Task: estimate the HSE06 on r2SCAN geometries result for an O atom (bonded to 2 In and 2 Zn; 3.70 Å from the defect) at an O vacancy (charge 0; the missing O was bonded to 1 In and 2 Zn; nearest metals Zn at 1.9 Å, In at 1.9 Å, Zn at 2.3 Å, Ga at 2.8 Å and Ga at 3.0 Å) in a-InGaZnO4 (remark: such values missed their lab check; a learned potential made the glass).
Answer: quadrupole coupling C_Q of ¹⁷O 3.43 MHz